Simulation summary

DFT-r2SCAN predicts that MoBSe3 (space group P-3m1) has a r2SCAN electronic dielectric constant of 10.72.

DFT-r2SCAN gives DyHfIN2 (space group P3m1) a r2SCAN electronic dielectric constant of 6.31.